Simulation summary

HSE06+SOC predicts that holes in InAlSb2 (R3m) has a Seebeck coefficient (1e+18 cm⁻³ doping, 900 K) of 531 μV K⁻¹, a Seebeck coefficient (1e+19 cm⁻³ doping, 900 K) of 355 μV K⁻¹ and a Seebeck coefficient (1e+20 cm⁻³ doping, 900 K) of 188 μV K⁻¹.
DFT-r2SCAN predicts that IrAsS (Pca21) (remark: without LO-TO splitting) has a maximum zone-center phonon frequency (no LO-TO splitting) of 397 1/cm.